DFT results

* O vacancy with added H and OH near the interface of SiO2 on Si(001) (model 2), 0.8 angstroms inside the silicon from interface 1: HSE06 hybrid DFT (remark: one site in one model; a lower structure may be missing; not checked against measurements) ΔE_rxn for passivation against H2 and O2 molecules at a mid-gap E_F of Si (negative exothermic) -3.28 eV, passivation reaction energy (negative if exothermic) from H2O (Fermi level at mid-gap of Si) -0.66 eV